First-principles data

## AgZnPO4 [I-4]
DFT-r2SCAN results
formation enthalpy: -1.79 eV per atom